| Crystal | Theory | Remark | Result |
|---|---|---|---|
| titanium ad-atom on a single freestanding sheet of 2H-phase WS₂ | DFT-HSE06 | the same atoms are lower as another defect; such sites, shapes and spins missed their lab check | h_Ti above the outer atomic plane (q = +1) 1.65 angstrom; Bader partial charge on the Ti atom, cell charge +1 1.09 e; total magnetic moment (spin only) in charge state 0 4 Bohr magnetons; separation between the Ti atom and its closest neighbour, S, for q = 0 2.37 angstrom; h_Ti above the outer atomic plane (q = 0) 1.53 angstrom; Bader partial charge on the Ti atom, cell charge 0 1.03 e |
| titanium ad-atom on a single freestanding sheet of 2H-phase MoTe₂ | DFT-HSE06 | the same atoms are lower as another defect; such sites, shapes and spins missed their lab check | h_Ti above the outer atomic plane (q = +1) 1.91 angstrom; Bader partial charge on the Ti atom, cell charge +1 0.92 e; separation between the Ti atom and its closest neighbour, Te, for q = 0 2.70 angstrom; h_Ti above the outer atomic plane (q = 0) 1.65 angstrom; Bader partial charge on the Ti atom, cell charge 0 0.97 e; separation between the Ti atom and its closest neighbour, Te, for q = -1 2.69 angstrom |